OH-terminated α-Al₂O₃(0001) with 15.3 bridging OH nm⁻², band of the O-H stretch of hydrogen-bonded OH bonded to two Al (mixed with the O-H stretch of weakly hydrogen-bonded OH bonded to two Al; one mode per cell) at the reacting site after the step O-H* + SiH2Cl2 → O-SiH2Cl* + HCl, 1.4 nm² surface cell | PBEsol (remark: not checked against measurements; the product may have lower forms) | infrared intensity (per cell, field normal to the surface): 45 km/mol
pristine Ru(0001), band of the rock of CH3 bonded to N (mixed with the antisymmetric N-C stretch of CH3 bonded to N; the 2nd highest in wavenumber of 4 such; 10 modes per cell) at the reacting site after the step Hf(NMe2)4 → Hf(NMe2)3* + NMe2*, 1.0 nm² surface cell | rev-vdW-DF2 (remark: not checked against measurements; the product may have lower forms) | infrared intensity (per cell, field normal to the surface): 2.2 km/mol
hydroxylated (101) face of α-cristobalite SiO₂ with 4.9 OH nm⁻² present as single silanols, band of the O-H stretch of OH bonded to Si (one mode per cell) at the reacting site before the step Sn-O-H* + HfCl4 → Sn-O-HfCl3* + HCl (earlier: SnCl4 binds at O-H and loses Cl as HCl, then H2O replaces the grafted group's Cl with OH, releasing HCl (three times)), 1.6 nm² surface cell | r2SCAN+rVV10 (remark: not checked against measurements) | infrared intensity (per cell, field normal to the surface): 6.6 km/mol
H-passivated Si(100)-2×1 surface made up of H–Si–Si–H dimers, band of the skeletal bend at Si bonded to C, two O and Si (mixed with the Si-Si stretch of Si bonded to C, two O and Si; the highest in wavenumber of 3 such; one mode per cell) at the reacting site after the step Si-H* + SiPh(OMe)3 → Si-SiPh(OMe)2* + MeOH, 1.2 nm² surface cell | r2SCAN+rVV10 (remark: not checked against measurements; the product may have lower forms) | infrared intensity (per cell, field normal to the surface): 50 km/mol
β-Si₃N₄(0001) functionalized with NH₂ at 6.0/nm² and NH at 6.0/nm², band of the scissor of NH2 bonded to Si (4 modes per cell) at the reacting site before the step N-H* + HfCl4 → N-HfCl3* + HCl, 1.5 nm² surface cell | r2SCAN+rVV10 (remark: not checked against measurements) | infrared intensity (per cell, field normal to the surface): 130 km/mol
hydrogen-covered (100) face of Si₀.₅Ge₀.₅ (2×1 phase, one H bound to each dimer atom), band of the symmetric N-C stretch of CH3 bonded to N (3 modes per cell) at the reacting site after the step Si-H* + Hf(NMe2)4 → Si-Hf(NMe2)3* + HNMe2, 1.2 nm² surface cell | PBEsol (remark: not checked against measurements; one random arrangement of the alloy; the product may have lower forms; rough, from few k-points) | infrared intensity (per cell, summed over both in-plane directions): 350 km/mol
a-InGaZnO₄ (6.9 OH/nm²), band of the bend of OH bonded to Ga and In (the lower in wavenumber of 2 such; one mode per cell) at the reacting site before the step O-H* + O-MoO2Cl* → (O)2MoO2* + HCl (earlier: MoO2Cl2 binds at O-H and loses Cl as HCl), 1.2 nm² surface cell | r2SCAN+rVV10 (remark: not checked against measurements; one small patch, and a learned potential made the glass) | infrared intensity (per cell, field normal to the surface): 3.4 km/mol
hydroxylated m-HfO₂(-111) surface (OH coverage: 2.3 nm⁻² terminal, 2.3 nm⁻² bridging), band of the bend of OH bonded to Al and Hf (mixed with the Al-C stretch of CH3 bonded to Al and Hf; the lower in wavenumber of 2 such; one mode per cell) at the reacting site after the step O-H* + AlMe3 → O-AlMe2* + CH4, 1.3 nm² surface cell | rev-vdW-DF2 (remark: not checked against measurements; the product may have lower forms) | infrared intensity (per cell, field normal to the surface): 2.0 km/mol
zinc-blende ZnS(110), with one H2S for each top Zn, a third of them split into SH and H, band of the S-H stretch of weakly hydrogen-bonded SH2 bonded to Zn (the higher in wavenumber of 2 such; one mode per cell) at the reacting site before the step S-H* + HfCl4 → S-HfCl3* + HCl, 1.2 nm² cell | PBEsol (remark: not checked against measurements) | infrared intensity (per cell, field normal to the surface): 0.2 km/mol
pristine Cu(110), band of the rock of CH3 bonded to N (the 3rd highest in wavenumber of 4 such; one mode per cell) at the reacting site after the step SiMe3(NMe2) → SiMe3* + NMe2*, 1.1 nm² surface cell | r2SCAN+rVV10 (remark: not checked against measurements; the product may have lower forms) | infrared intensity (per cell, field normal to the surface): 0.0 km/mol
H-passivated Ge(100)-2×1 surface made up of H–Ge–Ge–H dimers, band of the C-C stretch of CH3 bonded to C (mixed with the rock of CH3 bonded to C; one mode per cell) at the reacting site after the step Ge-H* + Hf(NEtMe)4 → Ge-NEtMe* + HfH(NEtMe)3, 1.3 nm² surface cell | PBEsol (remark: not checked against measurements; the product may have lower forms; rough, from few k-points) | infrared intensity (per cell, summed over both in-plane directions): 1.3 km/mol